Task: estimate the LAK + Boltzmann transport with a constant relaxation time result for SrPtIn₂ in Cmcm, No. 63 (r2SCAN structure, axes a < c < b) (remark: the same calculation in r2SCAN missed its lab check on Hall coefficients for a constant mean free path).
Answer: ordinary Hall effect (OHE) coefficient in a weak a-axis magnetic field at 295 K (negative for electrons) -4.78 ×10⁻¹⁰ m³/C, ordinary RH (B ∥ b, B → 0, 295 K) 2.52 ×10⁻¹⁰ m³/C, normal Hall coefficient at 295 K in a weak magnetic field parallel to c (negative for n-type conduction) -0.380 ×10⁻¹⁰ m³/C and orientationally averaged weak-field ordinary Hall coefficient at 295 K -0.882 ×10⁻¹⁰ m³/C

Task: estimate the HSE06 + Boltzmann transport with a constant mean free path result for HfAuGa in P-6m2 (r2SCAN structure) (remark: the same calculation in r2SCAN missed its lab check; the mean Hall coefficient's sign depends on the scattering that is assumed).
Answer: ordinary Hall effect (OHE) coefficient in a weak a-axis magnetic field at 295 K (negative for electrons) -23.1 ×10⁻¹⁰ m³/C, normal Hall coefficient at 295 K in a weak magnetic field parallel to c (negative for n-type conduction) 21.8 ×10⁻¹⁰ m³/C and orientationally averaged weak-field ordinary Hall coefficient at 295 K -8.11 ×10⁻¹⁰ m³/C

Task: estimate the r2SCAN + spin-orbit coupling + Boltzmann transport with a constant relaxation time result for La2InSi2 in Pbam (r2SCAN structure, axes c < a < b) (remark: the same calculation in r2SCAN missed its lab check on Hall coefficients for a constant mean free path; a component's sign depends on the scattering that is assumed; so anisotropic that a polycrystal's value can lie far from the mean).
Answer: ordinary Hall effect (OHE) coefficient in a weak a-axis magnetic field at 295 K (negative for electrons) -2.77 ×10⁻¹⁰ m³/C, ordinary RH (B ∥ b, B → 0, 295 K) 2.72 ×10⁻¹⁰ m³/C, normal Hall coefficient at 295 K in a weak magnetic field parallel to c (negative for n-type conduction) 29.8 ×10⁻¹⁰ m³/C and orientationally averaged weak-field ordinary Hall coefficient at 295 K 9.92 ×10⁻¹⁰ m³/C

Task: estimate the r2SCAN + Boltzmann transport with a constant relaxation time result for Hf₅GaSn₃ in P6₃/mcm, No. 193 (r2SCAN structure) (remark: this method missed its lab check on Hall coefficients for a constant mean free path; so anisotropic that a polycrystal's value can lie far from the mean).
Answer: ordinary Hall effect (OHE) coefficient in a weak a-axis magnetic field at 295 K (negative for electrons) -0.286 ×10⁻¹⁰ m³/C, normal Hall coefficient at 295 K in a weak magnetic field parallel to c (negative for n-type conduction) -1.19 ×10⁻¹⁰ m³/C and orientationally averaged weak-field ordinary Hall coefficient at 295 K -0.586 ×10⁻¹⁰ m³/C

Q: What does r2SCAN + Boltzmann transport with a constant mean free path give for NbBe2 in Fd-3m (r2SCAN structure) (remark: this method missed its lab check; the bands' parts of the mean Hall coefficient nearly cancel, so unequal scattering could change even its sign)?
A: The ordinary low-field Hall coefficient RH at 295 K (negative for electrons) is 3.46 ×10⁻¹⁰ m³/C.

Q: What does LAK + Boltzmann transport with a constant relaxation time give for L10 PtZn (r2SCAN structure) (remark: the same calculation in r2SCAN missed its lab check on Hall coefficients for a constant mean free path)?
A: The ordinary Hall effect (OHE) coefficient in a weak a-axis magnetic field at 295 K (negative for electrons) is -0.178 ×10⁻¹⁰ m³/C, the normal Hall coefficient at 295 K in a weak magnetic field parallel to c (negative for n-type conduction) is 1.58 ×10⁻¹⁰ m³/C and the orientationally averaged weak-field ordinary Hall coefficient at 295 K is 0.409 ×10⁻¹⁰ m³/C.

Task: estimate the r2SCAN + spin-orbit coupling + Boltzmann transport with a constant relaxation time result for LaTiGe₃ in P6₃/mmc, No. 194 (r2SCAN structure) (remark: the same calculation in r2SCAN missed its lab check on Hall coefficients for a constant mean free path; a component's sign depends on the scattering that is assumed).
Answer: ordinary Hall effect (OHE) coefficient in a weak a-axis magnetic field at 295 K (negative for electrons) 1.16 ×10⁻¹⁰ m³/C, normal Hall coefficient at 295 K in a weak magnetic field parallel to c (negative for n-type conduction) -4.49 ×10⁻¹⁰ m³/C and orientationally averaged weak-field ordinary Hall coefficient at 295 K -0.724 ×10⁻¹⁰ m³/C

Task: estimate the LAK + Boltzmann transport with a constant mean free path result for LaPd₂Ga in Pnma, No. 62 (r2SCAN structure, axes c < b < a) (remark: the same calculation in r2SCAN missed its lab check; a component's sign depends on the scattering that is assumed).
Answer: ordinary Hall effect (OHE) coefficient in a weak a-axis magnetic field at 295 K (negative for electrons) 4.76 ×10⁻¹⁰ m³/C, ordinary RH (B ∥ b, B → 0, 295 K) 0.150 ×10⁻¹⁰ m³/C, normal Hall coefficient at 295 K in a weak magnetic field parallel to c (negative for n-type conduction) 1.32 ×10⁻¹⁰ m³/C and orientationally averaged weak-field ordinary Hall coefficient at 295 K 2.08 ×10⁻¹⁰ m³/C

Task: estimate the HSE06 + Boltzmann transport with a constant relaxation time result for Sr2Au6Zn3 in R-3c (r2SCAN structure) (remark: the same calculation in r2SCAN missed its lab check on Hall coefficients for a constant mean free path; the mean Hall coefficient's sign depends on the scattering that is assumed).
Answer: ordinary Hall effect (OHE) coefficient in a weak a-axis magnetic field at 295 K (negative for electrons) -1.13 ×10⁻¹⁰ m³/C, normal Hall coefficient at 295 K in a weak magnetic field parallel to c (negative for n-type conduction) 2.33 ×10⁻¹⁰ m³/C and orientationally averaged weak-field ordinary Hall coefficient at 295 K 0.025 ×10⁻¹⁰ m³/C

Task: estimate the r2SCAN + Boltzmann transport with electron-phonon scattering result for ZrOs in Pm-3m (remark: this method missed its lab check on Hall coefficients for a constant mean free path).
Answer: ordinary low-field Hall coefficient RH at 295 K (negative for electrons) 12.1 ×10⁻¹⁰ m³/C and lattice-scattering-limited Hall mobility at 295 K 300 cm2/V·s

Task: estimate the PBEsol + Boltzmann transport with a constant relaxation time result for TaZn₂ in P6₃/mmc, No. 194 (r2SCAN structure) (remark: the same calculation in r2SCAN missed its lab check on Hall coefficients for a constant mean free path; the mean Hall coefficient's sign depends on the scattering that is assumed).
Answer: ordinary Hall effect (OHE) coefficient in a weak a-axis magnetic field at 295 K (negative for electrons) -12.1 ×10⁻¹⁰ m³/C, normal Hall coefficient at 295 K in a weak magnetic field parallel to c (negative for n-type conduction) -14.4 ×10⁻¹⁰ m³/C and orientationally averaged weak-field ordinary Hall coefficient at 295 K -12.9 ×10⁻¹⁰ m³/C

Task: estimate the LAK + Boltzmann transport with a constant relaxation time result for LaIrP in I4₁md, No. 109 (r2SCAN structure) (remark: the same calculation in r2SCAN missed its lab check on Hall coefficients for a constant mean free path; a component's sign depends on the scattering that is assumed).
Answer: ordinary Hall effect (OHE) coefficient in a weak a-axis magnetic field at 295 K (negative for electrons) 1.10 ×10⁻¹⁰ m³/C, normal Hall coefficient at 295 K in a weak magnetic field parallel to c (negative for n-type conduction) -0.708 ×10⁻¹⁰ m³/C and orientationally averaged weak-field ordinary Hall coefficient at 295 K 0.500 ×10⁻¹⁰ m³/C

Task: estimate the PBEsol + Boltzmann transport with a constant relaxation time result for CaCu₂P₂ in I4/mmm, No. 139 (r2SCAN structure) (remark: the same calculation in r2SCAN missed its lab check on Hall coefficients for a constant mean free path; the mean Hall coefficient's sign depends on the scattering that is assumed).
Answer: ordinary Hall effect (OHE) coefficient in a weak a-axis magnetic field at 295 K (negative for electrons) 6.91 ×10⁻¹⁰ m³/C, normal Hall coefficient at 295 K in a weak magnetic field parallel to c (negative for n-type conduction) -2.52 ×10⁻¹⁰ m³/C and orientationally averaged weak-field ordinary Hall coefficient at 295 K 3.77 ×10⁻¹⁰ m³/C

Q: What does LAK + Boltzmann transport with a constant mean free path give for NaSn₅ in P-42₁m, No. 113 (r2SCAN structure) (remark: the same calculation in r2SCAN missed its lab check; so anisotropic that a polycrystal's value can lie far from the mean; numerically unsure, as it hardly conducts in one direction)?
A: The ordinary Hall effect (OHE) coefficient in a weak a-axis magnetic field at 295 K (negative for electrons) is -32.2 ×10⁻¹⁰ m³/C, the normal Hall coefficient at 295 K in a weak magnetic field parallel to c (negative for n-type conduction) is -0.310 ×10⁻¹⁰ m³/C and the orientationally averaged weak-field ordinary Hall coefficient at 295 K is -21.6 ×10⁻¹⁰ m³/C.

Task: estimate the PBEsol + Boltzmann transport with a constant relaxation time result for CuAl2-type Mo₂B (r2SCAN structure) (remark: the same calculation in r2SCAN missed its lab check on Hall coefficients for a constant mean free path; the lattice has imaginary phonons at 295 K in one or more functionals).
Answer: ordinary Hall effect (OHE) coefficient in a weak a-axis magnetic field at 295 K (negative for electrons) -1.70 ×10⁻¹⁰ m³/C, normal Hall coefficient at 295 K in a weak magnetic field parallel to c (negative for n-type conduction) -1.21 ×10⁻¹⁰ m³/C and orientationally averaged weak-field ordinary Hall coefficient at 295 K -1.54 ×10⁻¹⁰ m³/C

Q: What does LAK + Boltzmann transport with a constant mean free path give for YBi2Cu2O4Se2 in I4/mmm (r2SCAN structure) (remark: the same calculation in r2SCAN missed its lab check; so anisotropic that a polycrystal's value can lie far from the mean; numerically unsure, as it hardly conducts in one direction)?
A: The ordinary Hall effect (OHE) coefficient in a weak a-axis magnetic field at 295 K (negative for electrons) is -2.73 ×10⁻¹⁰ m³/C, the normal Hall coefficient at 295 K in a weak magnetic field parallel to c (negative for n-type conduction) is 10.4 ×10⁻¹⁰ m³/C and the orientationally averaged weak-field ordinary Hall coefficient at 295 K is 1.64 ×10⁻¹⁰ m³/C.

Task: estimate the HSE06 + Boltzmann transport with a constant mean free path result for Hf6CoBi2 in P-62m (r2SCAN structure) (remark: the same calculation in r2SCAN missed its lab check; so anisotropic that a polycrystal's value can lie far from the mean).
Answer: ordinary Hall effect (OHE) coefficient in a weak a-axis magnetic field at 295 K (negative for electrons) -2.36 ×10⁻¹⁰ m³/C, normal Hall coefficient at 295 K in a weak magnetic field parallel to c (negative for n-type conduction) 50.7 ×10⁻¹⁰ m³/C and orientationally averaged weak-field ordinary Hall coefficient at 295 K 15.3 ×10⁻¹⁰ m³/C

Q: What does LAK + Boltzmann transport with a constant relaxation time give for La₂Ru₃Ge₅ in Ibam, No. 72 (r2SCAN structure, axes c < a < b) (remark: the same calculation in r2SCAN missed its lab check on Hall coefficients for a constant mean free path; so anisotropic that a polycrystal's value can lie far from the mean)?
A: The ordinary Hall effect (OHE) coefficient in a weak a-axis magnetic field at 295 K (negative for electrons) is 18.4 ×10⁻¹⁰ m³/C, the ordinary RH (B ∥ b, B → 0, 295 K) is 46.0 ×10⁻¹⁰ m³/C, the normal Hall coefficient at 295 K in a weak magnetic field parallel to c (negative for n-type conduction) is -1.97 ×10⁻¹⁰ m³/C and the orientationally averaged weak-field ordinary Hall coefficient at 295 K is 20.8 ×10⁻¹⁰ m³/C.

Q: What does HSE06 + Boltzmann transport with a constant relaxation time give for BaZnSn in P6₃/mmc, No. 194 (r2SCAN structure) (remark: the same calculation in r2SCAN missed its lab check on Hall coefficients for a constant mean free path; the mean Hall coefficient's sign depends on the scattering that is assumed; so anisotropic that a polycrystal's value can lie far from the mean)?
A: The ordinary Hall effect (OHE) coefficient in a weak a-axis magnetic field at 295 K (negative for electrons) is 78.0 ×10⁻¹⁰ m³/C, the normal Hall coefficient at 295 K in a weak magnetic field parallel to c (negative for n-type conduction) is 271 ×10⁻¹⁰ m³/C and the orientationally averaged weak-field ordinary Hall coefficient at 295 K is 142 ×10⁻¹⁰ m³/C.

Q: What does PBEsol + Boltzmann transport with a constant mean free path give for kingstonite (Rh₃S₄) (r2SCAN structure, axes c < a < b) (remark: the same calculation in r2SCAN missed its lab check; the mean Hall coefficient's sign depends on the scattering that is assumed)?
A: The orientationally averaged weak-field ordinary Hall coefficient at 295 K is 12.8 ×10⁻¹⁰ m³/C.

Q: What does HSE06 + Boltzmann transport with a constant relaxation time give for inverse perovskite Sc₃InN (r2SCAN structure) (remark: the same calculation in r2SCAN missed its lab check on Hall coefficients for a constant mean free path)?
A: The ordinary low-field Hall coefficient RH at 295 K (negative for electrons) is -4.31 ×10⁻¹⁰ m³/C.

Q: What does LAK + Boltzmann transport with a constant mean free path give for HfSn in P2₁3, No. 198 (r2SCAN structure) (remark: the same calculation in r2SCAN missed its lab check; the lattice has imaginary phonons at 295 K in one or more functionals)?
A: The ordinary low-field Hall coefficient RH at 295 K (negative for electrons) is 1.52 ×10⁻¹⁰ m³/C.

Task: estimate the r2SCAN + spin-orbit coupling + Boltzmann transport with a constant relaxation time result for L12 LaSn₃ (r2SCAN structure) (remark: the same calculation in r2SCAN missed its lab check on Hall coefficients for a constant mean free path).
Answer: ordinary low-field Hall coefficient RH at 295 K (negative for electrons) 0.400 ×10⁻¹⁰ m³/C

Task: estimate the LAK + Boltzmann transport with a constant relaxation time result for parkerite-type Ni₃Bi₂Se₂ (r2SCAN structure, axes c < b < a) (remark: the same calculation in r2SCAN missed its lab check on Hall coefficients for a constant mean free path).
Answer: orientationally averaged weak-field ordinary Hall coefficient at 295 K 3.78 ×10⁻¹⁰ m³/C